Calculations on the sodium thallium thorium selenide NaTl3Th2Se6 [No. 12] with r2SCAN+rVV10 yield an energy of formation of -1.35 eV/atom.
With r2SCAN, we obtain for Sr2Au3InGa4 intermetallic [No. 115] an energy of formation of -0.61 eV/atom.
With r2SCAN, we obtain for Sr2Ca4As3F2 [I4/mmm] an energy of formation of -2.05 eV/atom.
Calculations on the manganese rhodium arsenide MnRhAs [No. 62] with r2SCAN yield an energy of formation of -0.51 eV/atom.
Calculations on Sc6Pd5Ga [Cmmm] with r2SCAN yield an energy of formation of -0.86 eV/atom.
Calculations on the cesium calcium yttrium bromide CsCaYBr6 [No. 163] with r2SCAN+rVV10 yield an energy of formation of -2.18 eV/atom.
With r2SCAN, we obtain for the protactinium carbide PaC2 [No. 139] an energy of formation of -0.38 eV/atom.
Calculations on Zn5In intermetallic [No. 65] with r2SCAN yield an energy of formation of 0.09 eV/atom.
With r2SCAN+rVV10, we obtain for C9H15NO [No. 4] an energy of formation of -0.23 eV/atom.
Calculations on the sodium gold oxide Na3AuO [No. 221] with r2SCAN yield an energy of formation of -0.92 eV/atom.
Calculations on the cesium zinc americium telluride CsZnAmTe3 [No. 63] with r2SCAN+rVV10 yield an energy of formation of -1.16 eV/atom.
With r2SCAN, we obtain for UZr3N4 [P2/c] an energy of formation of -1.83 eV/atom.
With r2SCAN, we obtain for Hf2FeCu intermetallic [No. 225] an energy of formation of -0.12 eV/atom.
Calculations on MnPd2Au3 intermetallic [No. 70] with r2SCAN yield an energy of formation of -0.25 eV/atom.
Calculations on C28H34N8O8S2 [No. 2] with r2SCAN+rVV10 yield an energy of formation of -0.26 eV/atom.
Calculations on AgPdIrF6 [P42nm] with r2SCAN yield an energy of formation of -1.39 eV/atom.
Calculations on Sc2Rh4Pd2B [I4/mmm] with r2SCAN yield an energy of formation of -0.80 eV/atom.
Calculations on Rb2LiVF6 [Fm-3m] with r2SCAN+U yield an energy of formation of -3.20 eV/atom.
Calculations on C15H15NO4S [P-1] with r2SCAN+rVV10 yield an energy of formation of -0.22 eV/atom.
Calculations on LiUSb2S6 [P21/c] with r2SCAN+rVV10 yield an energy of formation of -0.89 eV/atom.
Calculations on the holmium copper oxide Ho2Cu2O5 [No. 33] with r2SCAN yield an energy of formation of -2.50 eV/atom.
Calculations on NiRh2Sn4 intermetallic [No. 12] with r2SCAN yield an energy of formation of -0.29 eV/atom.
With r2SCAN, we obtain for Sc4In5Ga2 intermetallic [No. 10] an energy of formation of -0.52 eV/atom.
With r2SCAN+U, we obtain for the lithium nickel fluoride Li2NiF4 [No. 74] an energy of formation of -2.80 eV/atom.